Simulation summary

Calculations on a complex of interstitial F and interstitial H (Fᵢ–Hᵢ) in m-ZrO₂ (charge +1, spin 1/2, about C1 symmetry, nucleus: Zr with 7 O at 2.06 to 2.33 Å and 1 F at 2.25 Å, 2.23 Å from the atom with the most spin) with DD-PBE0 on HSE06 geometries yield a quadrupole interaction constant eQV_zz/h for zirconium-91 of 27.5 MHz and a Voronoi spin population of the atom of -0.003 electrons.